DFT results

TiB (space group Pnma), O substituting for B, 1 in 16 by DFT-HSE06 -> substitution energy -1.09 eV
tetragonal AgZn2InTe4 (space group I-42m, #121), Au substitutional on Zn (Au_Zn), 1-in-8 replacement by DFT-r2SCAN -> substitution energy 1.44 eV
orthorhombic ScIrGa (space group Pnma, #62), Pb substitutional on Ga (Pb_Ga), 1-in-8 replacement by DFT-HSE06 -> substitution energy 1.50 eV
monoclinic BaAuSbTe3 (space group P21/m, #11), Bi substitutional on Te (Bi_Te) (next to 1 Au and 2 Sb), 1-in-12 replacement by PET-MAD-S 1.6 (machine-learned potential) -> substitution energy 1.13 eV
hexagonal RuIr3 (space group P63/mmc, #194), Co substitutional on Ir (Co_Ir), 1-in-18 replacement by DFT-PBEsol -> substitution energy 0.08 eV
triclinic Ge7S3SeTe3 (space group P1, #1), Al substitutional on Ge (Al_Ge) (next to 1 S and 2 Se), 1-in-14 replacement by DFT-PBEsol -> substitution energy -0.41 eV
triclinic Ca5Ge3O11 (space group P-1, #2), Sn substitutional on Ge (Sn_Ge) (site 2 of 3), 1-in-6 replacement by r2SCAN+D3(BJ) (remark: doubtful: the cell isn't fully relaxed) -> substitution energy 1.46 eV
cubic indium mononitride, Br substitutional on N (Br_N), 1-in-16 replacement by SevenNet-l3i5+D3(BJ) (machine-learned potential) -> substitution energy -0.01 eV